* α-quartz silicon dioxide, C_Si-V_O pair, charge +1, spin 1/2, about C1 symmetry, nucleus: O with 2 Si at 1.61 to 1.62 Å, 1.62 Å from the atom with the most spin: r2SCAN on HSE06 geometries (remark: this charge is never the stable one) ¹⁷O quadrupole coupling constant -4.94 MHz, atomic spin population (Voronoi partitioning) 0.077 electrons
* gas-phase ligand exchange between WOCl4 and Zn(C2H5)2 to form WO(C2H5)Cl3 and Zn(C2H5)Cl: ωB97M-V//ωB97X-D3(BJ) (ωB97X-V for some structures) (remark: not checked against measurements) enthalpic barrier at 298 K from infinitely separated reactants along the singlet reaction path -23.8 kJ mol⁻¹